Calculated properties

amorphous InGaZnO4, H atom (neighbours Zn at 1.78 Å (which has 4 O); nearest O at 2.42 and 2.59 Å) with the most spin in its sphere at interstitial H (charge 0; as H on metal; nearest metals Zn at 1.8 Å, Zn at 2.7 Å, Ga at 3.0 Å, Ga at 3.3 Å and Ga at 3.3 Å) / HSE06 on r2SCAN geometries (remark: a learned potential made the glass; this form is never the stable one in HSE06) / ¹H isotropic hyperfine parameter a: 1172 MHz / smallest-magnitude principal value of the ¹H hyperfine tensor: 1170 MHz / A$_{mid}$(¹H) (hyperfine principal value of intermediate magnitude): 1173 MHz / ¹H hyperfine coupling tensor principal component (largest in magnitude): 1174 MHz
amorphous multicomponent oxide with In, Ga and Zn cations in a mole ratio of 1:3:6, O atom (bonded to 1 In and 3 Zn; 3.38 Å from the defect) at interstitial H (charge +1; as a hydroxyl; nearest metals Zn at 2.4 Å, Zn at 2.5 Å, Zn at 2.7 Å, Ga at 2.9 Å and In at 2.9 Å) / r²SCAN (remark: not checked against measurements; a learned potential made the glass; without the cell's charged background, about 0.2 eV higher per unit of positive charge; with the core hole its sign may differ) / O 1s binding energy shift without final-state effects, relative to the O average in the defect-free film: 0.55 eV / initial-state O 1s core-level binding energy shift relative to the same atom in the defect-free structure: 0.08 eV
clean Si(111)-2×2 with adatoms, reaction SiH3Cl(g) → SiH2Cl* + H* (dissociative adsorption; SiH2Cl goes to the Si rest atom and H to the Si adatom) at an adatom and the nearest rest atom (bare Si and bare Si), cell area 1.54 nm² / r2SCAN+rVV10 / μ$_{z}$(TS) − μ$_{z}$(initial surface) per cell with z pointing out of the surface: -0.33 e Å / Hirshfeld atomic charge q of the H reaction center at the transition state: -0.12 e / change in the cell's outward dipole (with the products adsorbed, from the surface before the step): 0.02 e Å
α-cristobalite SiO$_{2}$(101) at a single-silanol coverage of 4.9 groups/nm², etch step (*O)3Si(OCH3) + HF(g) → (*O)3SiF + CH3OH(g) (HF replacing OCH3), cell area 1.63 nm² / transition-state theory on HSE06-D3(BJ)//r2SCAN+rVV10 with a CCSD(T) cluster correction (remark: r2SCAN+rVV10 missed its lab check on barriers) / log10(r/s⁻¹) for barrier crossing per vacant site from the gas at 1 Torr and 250 °C: -4.8 / log10(r/s⁻¹) for barrier crossing per vacant site from the gas at 1 Torr and 600 °C: -2.0 / log10 of the rate constant in s⁻¹ for reaction from the adsorbed state at 25 °C: -9.7 / log10 of the rate constant in s⁻¹ for reaction from the adsorbed state at 250 °C: -0.3 / log10 of the rate constant in s⁻¹ for reaction from the adsorbed state at 600 °C: 4.8
pair of neutral Ni and As atoms in vacuum, lowest electronic state found, head-on collision, vs. center-of-mass energy / scalar-relativistic Hartree-Fock (remark: not checked against measurements) / minimum approach distance at an energy of 3 eV: 1.852 Å / minimum approach distance at an energy of 10 eV: 1.538 Å / minimum approach distance at an energy of 30 eV: 1.267 Å / minimum approach distance at an energy of 100 eV: 1.004 Å / minimum approach distance at an energy of 300 eV: 0.787 Å / minimum approach distance at an energy of 1000 eV: 0.563 Å
4H-silicon carbide, Si-site Ag, 4H crystal, h site of the Si sublattice, uncharged defects, spin 2S = 3, n$_{def}$ = 1×10²⁰ cm⁻³ / PBEsol (partly with r2SCAN force constants) + T-matrix and Boltzmann transport (remark: the same calculation in r2SCAN missed its lab check; leaves out scattering by the defect's spin or reorientation; from a small supercell, whose images affect the defect strongly) / avg. phonon-defect scattering rate (ΔM only, f = 2 THz): 0.85 ns⁻¹ / avg. phonon-defect scattering rate (ΔM only, f = 3 THz): 6.6 ns⁻¹ / avg. phonon-defect scattering rate (ΔM only, f = 4 THz): 45 ns⁻¹ / avg. phonon-defect scattering rate (ΔM only, f = 6 THz): 290 ns⁻¹ / avg. phonon-defect scattering rate (ΔM only, f = 8 THz): 73 ns⁻¹ / avg. phonon-defect scattering rate (ΔM only, f = 12 THz): 61 ns⁻¹
gaseous W(tBu)F5, name: (tert-butyl)pentafluorotungsten / ωB97M-V//ωB97X-D3(BJ) / negative of the cation's reorganisation energy from the neutral geometry (cation fragments into a loose complex): -2.20 eV / anion relaxation energy (E$_{relaxed}$ − E$_{neutral}$ geometry): -0.46 eV
reaction SiC* → C* + Si* on Si-terminated MnP-type RhSi(011) (axes b < a < c) / rev-vdW-DF2 / C–Si distance in the transition state, breaking bond: 2.50 Å / transition-state imaginary-mode wavenumber with immobile slab atoms, sign dropped: 106 cm^-1 / net atomic Bader charges summed over the adsorbate in the transition state: -1.19 e / ZPE correction to the forward barrier: -0.03 eV
W(110) (clean surface), F atom (in F3Si; bonded to Si) of reacted SiF4 (split into F3Si (on W) and F (on W)), coverage 0.88 × 10¹⁴ cm⁻² / r2SCAN on r2SCAN+rVV10 geometries (remark: other products may be lower) / Bader atomic charge q(F) in the electronic ground state: -0.84 e / F Bader charge (core-hole state, incl. hole charge): -0.05 e / adsorbate Bader electron gain in the core-hole state (overstates charge transfer): 0.62
anatase titanium dioxide, interstitial N atom, most stable configuration on the diffusion path / r²SCAN (remark: not checked against measurements) / charge-state +3 relaxation volume, Fermi level pinned to the valence band edge: 13.9 Å3 / relaxation volume in charge state +3 with the Fermi level at the conduction band minimum: 12.3 Å3
copper (Cu) (Fm-3m, #225), solute element W at the (100)-oriented free surface, unreconstructed vicinal (9 -1 1) surface, steps along [011], terrace width 11.4 Å, one W per 7.6 Å of step length, W adatom at a terrace site / r2SCAN+rVV10 on rescaled PBEsol geometries (remark: relaxed with another moment than this method's) / μ(W): 2.4 μB
m-hafnia, pair made of Hf-site Ti and O-site C, ground-state structure at each charge state q / HSE (remark: not checked against measurements) / charge-state +2 relaxation volume, Fermi level pinned to the valence band edge: -2.4 Å3 / relaxation volume in charge state +2 with the Fermi level at the conduction band minimum: -2.3 Å3 / dΔE_f/dε for (001) in-plane biaxial strain (positive in tension), q = +2, ε$_{F}$ = 0 at the VBM: 59 meV/% / strain coefficient of the formation energy for uniaxial stress along [100], tension positive, charge state q = +2, E$_{F}$ = VBM: 11 meV/%
gaseous SiCl3(OiPr)⁻, doublet, anion of: trichloro(isopropoxy)silane / ωB97X-D3(BJ) / minimum Si–Cl distance between central atom and ligand: 2.136 Å / maximum centre-to-ligand Si–Cl distance: 2.299 Å / distance between the silicon and oxygen atoms: 1.657 Å / smallest Cl–Si–Cl bond angle: 97 deg / widest angle at silicon between two Si–Cl bonds: 157 deg / Cl-Si-O bond angle (min.): 95 deg
shorted FeCAP made of (111)-oriented Pca21 Hf$_{0.5}$Zr$_{0.5}$O$_{2}$ and Ru(0001) electrodes, 6 cation planes thick, ordered alloy, hcp Ru strained to fit the film, abrupt single-domain model, polarization counted from cubic fluorite, with Y in place of all the outermost cations and 1/2 O removed for each outermost cation at its top interface, polarized toward the top interface, at the interface that the polarization points away from / r2SCAN+rVV10 (remark: not checked against measurements) / out-of-plane separation Δz between the film's outermost cations and the electrode's terminating plane: 2.89 Å / electrode rumpling (first atomic layer): 0.15 Å / total Bader charge in the interface-side half of the electrode slab: 1.34 e/nm² / average Bader charge of the film's outermost O atoms: -1.24 e / signed distance from the film's outermost cation plane to its outermost oxygen atom (outward positive): 0.98 Å
non-crystalline In-Ga oxide of metal composition In:Ga = 1:1, O vacancy (charge +1; the missing O was bonded to 1 In and 2 Ga; nearest metals Ga at 1.7 Å, In at 1.9 Å, Ga at 2.5 Å, Ga at 3.3 Å and In at 3.4 Å) / HSE (remark: not checked against measurements; a learned potential made the glass) / E(q) − [E(q+1) + E(q−1)]/2 (positive means charge state q is never stable): 1.66 eV
amorphous multicomponent oxide with In, Ga and Zn cations in a mole ratio of 2:1:1, O atom (bonded to 2 Ga and 1 Zn; 3.78 Å from the defect) at interstitial H (charge -1; as a hydroxyl; nearest metals Zn at 2.4 Å, Zn at 2.5 Å, In at 2.6 Å, In at 2.8 Å and In at 3.0 Å) / r²SCAN (remark: not checked against measurements; a learned potential made the glass; metals trap two of the electrons, and in HSE06 such forms are almost never as stable as charge +1; without the cell's charged background, about 0.2 eV higher per unit of positive charge; with the core hole its sign may differ) / O 1s binding energy shift without final-state effects, relative to the O average in the defect-free film: 0.04 eV / initial-state O 1s core-level binding energy shift relative to the same atom in the defect-free structure: -0.04 eV
SiMe4 adsorbed on amorphous Si3N4 with 4.3 NH2 and 4.3 NH per nm², associative (non-dissociative) adsorption at 0.86 nm⁻² / RPBE-D3//r2SCAN+rVV10 (remark: not checked against measurements; one small patch, and a learned potential made the glass; the surface is metastable, as it has a lower form) / adsorption energy E$_{ads}$ (negative = exothermic): -0.50 eV
gas-phase ion-pair formation e⁻ + BEtCl2 → BEtCl⁺ + Cl⁻ + e⁻ / PBE0-D3(BJ)//ωB97X-D3(BJ) (remark: not checked against measurements) / thermodynamic energy threshold E$_{thr}$ at 0 K: 8.28 eV
aqueous cleavage of the Si-O bond of Si(OH)2-O in the ring Si(OH)2O(Si(OH)2O)2 (a cluster model of strained SiO2) by water (helped by H3PO4), with 3 extra explicit water molecules and 1 M etchant, via an associative route / ωB97M-V/C-PCM//B3LYP-D4 (remark: this method missed its lab check; the change with temperature is unreliable) / log10 of the per-bond transition state theory rate in s⁻¹ at 80 °C in 1 M etchant: -0.4 / log10 of the per-bond transition state theory rate in s⁻¹ at 160 °C in 1 M etchant: -0.3
reaction LuOCl(g) → LuO(g) + Cl(g) / CCSD(T)//ωB97X-D3(BJ) (remark: not checked against measurements) / ΔE$_{diss}$(0 K): 4.40 eV
c-boron phosphide, P-site S, charge state +1 / GGA-PBEsol / sulfur–boron distance for the 4 closest boron neighbors: 1.97 Å / S–B bond-stretching stiffness for each of the 4 B atoms closest to S: 5.2 eV/Å²
gaseous FeH2(CO), name: carbonyldihydridoiron / binary-encounter-Bethe (BEB) theory on Hartree-Fock orbitals with an ωB97M-V threshold (remark: not checked against measurements; Hartree-Fock's electronic state may differ from DFT's; a ground state's spin is unsure) / peak electron-impact total ionization cross section (TICS): 6.68 Å² / position of the maximum in the electron ionisation cross-section: 80 eV
a single Co adatom on Ru(0001) with Co in a quarter of its top layer / transition-state theory on RPBE with PBEsol's prefactor (remark: not checked against measurements; the added element's arrangement is assumed) / surface-diffusion hop rate per path, lowest-barrier direction, 25 °C: 1.7e+07 s⁻¹ / surface-diffusion hop rate per path, lowest-barrier direction, 100 °C: 1.9e+08 s⁻¹ / surface-diffusion hop rate per path, lowest-barrier direction, 250 °C: 3.1e+09 s⁻¹ / surface-diffusion hop rate per path, lowest-barrier direction, 400 °C: 1.4e+10 s⁻¹
MFM capacitor at 0 V (ferroelectric: Pca21 Hf$_{0.5}$Zr$_{0.5}$O$_{2}$ (001), both electrodes: Si-terminated MoSi$_{2}$ (001)), 8 cation planes thick, ordered alloy, tetragonal MoSi2 strained to fit the film, abrupt single-domain model, polarization counted from cubic fluorite, polarized from bottom to top, with one O moved from the film's outermost layer into the electrode at the top interface, one per 53 Å², neutral cell, planes counted from the interface that the polarization points away from / r2SCAN+rVV10 (remark: not checked against measurements) / local density of states at the Fermi energy in cation plane 1: 0.093 per eV per cation / local density of states at the Fermi energy in cation plane 2: 0.0038 per eV per cation / local density of states at the Fermi energy in cation plane 3: 0.00028 per eV per cation / local density of states at the Fermi energy in cation plane 4: 2.7e-05 per eV per cation / local density of states at the Fermi energy in cation plane 5: 1.9e-05 per eV per cation / local density of states at the Fermi energy in cation plane 6: 0.00023 per eV per cation
gas-phase silylation reaction VOCl$_{3}$ + Si$_{2}$H$_{6}$ → VO(SiH$_{3}$)Cl$_{2}$ + SiH$_{3}$Cl / CCSD(T)//ωB97X-D3(BJ) (remark: not checked against measurements; its basis overbinds saddles with such heavy atoms, so the barrier is probably too low) / activation enthalpy ΔH‡ at 298 K for the singlet pathway from isolated reactants: 144.7 kJ/mol
[Sb(HO$_{2}$)$_{2}$(OH)$_{4}$]- in aqueous media, octahedral, singlet, ligand bound by 2 O, protonated at O ×2; ligand, in any protonation state: peroxide / B3LYP-D4/C-PCM with no outer waters / minimum Sb–O_ligand bond length: 2.086 Å / longest bond length from Sb to the ligand's O: 2.093 Å / shortest bond distance r(Sb–OH): 1.998 Å / d$_{max}$(Sb–OH): 2.013 Å
gaseous GeCl4(NH3), name: amminetetrachlorogermanium / binary-encounter-Bethe (BEB) theory on Hartree-Fock orbitals with an ωB97M-V threshold (remark: not checked against measurements) / total cross section for ionization by electron impact at 12 eV: 0.302 Å² / total cross section for ionization by electron impact at 15 eV: 2.21 Å² / total cross section for ionization by electron impact at 20 eV: 6.46 Å² / total cross section for ionization by electron impact at 30 eV: 12.4 Å² / total cross section for ionization by electron impact at 50 eV: 17.2 Å² / total cross section for ionization by electron impact at 70 eV: 18.0 Å²
polar orthorhombic HfO$_{2}$ (space group Pca2_1) with 6.25% of the cations replaced by Ta and 3.12% of the anions replaced by N, σ = 0, single SQS configuration, Hf$_{30}$Ta$_{2}$O$_{62}$N$_{2}$ / r2SCAN+rVV10 (remark: not checked against measurements) / average high-frequency dielectric constant ε$_{∞}$: 4.90
an isolated pair of neutral Rh and Ba atoms, lowest electronic state found, spin-unrestricted / scalar-relativistic Hartree-Fock (remark: unlike r2SCAN's) / net number of unpaired electrons at 0.6 Å: 5
missing N atom near the interface of a SiO$_{2}$ film on GaN(1-100), 0.5 Å into the GaN from interface 1, total charge +2, reaction: H in the N vacancy → the vacancy + H on a nearby anion / HISS + transition-state theory with a kT/h prefactor (remark: one path at one site in one model; not checked against measurements) / log10(k$_{f}$/s⁻¹) with zero-point energy correction at 125 °C: -20.2 / log10(k$_{f}$/s⁻¹) with zero-point energy correction at 400 °C: -6.4 / decadic logarithm of the ZPVE-corrected rate constant of the reverse reaction in s⁻¹ at 125 °C: -26.3 / decadic logarithm of the ZPVE-corrected rate constant of the reverse reaction in s⁻¹ at 400 °C: -10.1
the gas-phase reaction AlMe2Cl + HF → AlMeFCl + CH4 / ωB97M-V//PBE0-D3(BJ) (remark: not checked against measurements; the reactants first form a complex; the barrier from the reactants' complex may be much higher) / one-step enthalpic barrier at 298 K, measured from the isolated reactants: -22.3 kJ/mol / one-step free-energy barrier at T = 298 K and p = 1 bar, measured from the isolated reactants: 20 kJ/mol / one-step free-energy barrier at T = 500 K and p = 1 bar, measured from the isolated reactants: 49 kJ/mol / one-step free-energy barrier at T = 700 K and p = 1 bar, measured from the isolated reactants: 78 kJ/mol
Sr on the Hf sublattice paired with a missing O atom at the 180° ferroelectric domain wall on (010) in polar orthorhombic (Pca2₁) HfO$_{2}$, defect complex of charge 0 at (0, 0, 0) and (0.25, -0.25, -0.25) in the paraelectric parent cell, 3-coordinated O site, one per 53 Å² of wall, tetragonal pattern unreversed, polar layers unshifted, oxygen staying within its cation tetrahedron as the wall advances / LDA on r2SCAN+rVV10 geometries (remark: not checked against measurements) / ΔE‡ for motion of the undefected domain wall, same area of wall: 0.191 eV